{"compound": "CuCo20Ca2B6 (111)", "space_group": "Fm-3m", "method": "RPBE", "ΔE_H (RPBE) [eV]": -0.62}